Computed values

## cubic BaS(100)/tetragonal BaS3(001) heterointerface
r²SCAN+rVV10 with HSE06 band edges results
valence band discontinuity ΔEv (positive if higher in BaS): 1.44 eV
conduction band discontinuity ΔEc (positive if higher in BaS): 2.05 eV

## fcc Cu(100) on top of tetragonal BaHI(001)
r²SCAN+rVV10 results
remark: this method failed a lab check: work of separation
separation work: 0.514 J/m^2

## CuGeSiZr (space group P4/nmm)
DFT-r2SCAN results
ΔHf: -0.5 eV atom⁻¹

## GaAs/Al0.3125Ga0.6875As0.6875P0.3125 on a (001) GaAs substrate
HSE06+SOC results
conduction band discontinuity ΔEc (positive if higher in Al0.3125Ga0.6875As0.6875P0.3125): 0.295 eV
valence band discontinuity ΔEv (positive if higher in GaAs): 0.272 eV
calculated band gap of GaAs: 1.30 eV
calculated band gap of Al0.3125Ga0.6875As0.6875P0.3125: 1.87 eV

## In0.5625Ga0.4375As0.3125Sb0.6875/InAs on InAs(001)
HSE06+SOC results
conduction band discontinuity ΔEc (positive if higher in InAs): -0.478 eV
valence band discontinuity ΔEv (positive if higher in In0.5625Ga0.4375As0.3125Sb0.6875): 0.560 eV
calculated band gap of In0.5625Ga0.4375As0.3125Sb0.6875: 0.217 eV
calculated band gap of InAs: 0.300 eV

## As4Si2Sr3 (space group C2/c)
r²SCAN+rVV10 results
G: 33 GPa
tensile modulus: 81 GPa

## cubic LiI(100) on top of tetragonal SnO2(100)
r²SCAN+rVV10 results
separation work: 0.453 J/m^2
shortest nearest-neighbour distance across the interface: 1.87 Å
interfacial dipole shift: -0.582 eV

## Pm-3n V3Sb(100) on P42/mnm SnO2(100)
r²SCAN+rVV10 results
remark: this method failed a lab check: work of separation
separation work: 3.91 J/m^2

## cubic Si(110) on top of cubic La2Hf2O7(110)
r²SCAN+rVV10 results
separation work: 1.34 J/m^2
shortest nearest-neighbour distance across the interface: 1.72 Å
interfacial dipole shift: 2.06 eV

## cubic Laves phase PrPt2(111) on top of β-Ta2N(0001)
r²SCAN+rVV10 results
separation work: 3.94 J/m^2
shortest nearest-neighbour distance across the interface: 2.70 Å
contact potential difference V_CPD: -0.800 eV

## cubic BaO(100) on top of cubic K2Se(111)
r²SCAN+rVV10 results
separation work: 0.273 J/m^2
shortest nearest-neighbour distance across the interface: 2.84 Å
interfacial dipole shift: 0.192 eV

## HfZr (space group P-6m2)
DFT-r2SCAN results
net spin moment: 0.0 Bohr magnetons per atom